Simulation summary

- Fe in R-3m: HSE03+SOC calculated VBM–CBM gap 0.0 eV [measured: Fe (phase not stated): band gap = 0 eV (a metal, no gap)]
- tetragonal HgMnSeTe in P-4m2, #115: WC (remark: not the ground state) near-Fermi-level density of states (DOS, window half-width ≈ 0.2 eV) 0.096 states/eV per atom, spin polarization ratio near the Fermi energy 34.91 %, largest atomic spin magnetic moment 4.193 μ_B
- orthorhombic Co5Mo in Cmmm, #65: PET-OMat-S (machine-learned potential) Voigt–Reuss–Hill shear modulus 105.7 GPa, modulus of elasticity (Hill average) 264.9 GPa, isotropic Poisson ratio (VRH) 0.253, polycrystalline longitudinal sound velocity 5.785 km s⁻¹, vt (polycrystal) 3.326 km s⁻¹, Debye temperature ΘD from the average sound velocity 489.9 K
- HfNbS4 in P-3m1, on the lattice of HfNbSe4: r2SCAN near-Fermi-level density of states (DOS, window half-width ≈ 0.4 eV) 0.384 states/eV per atom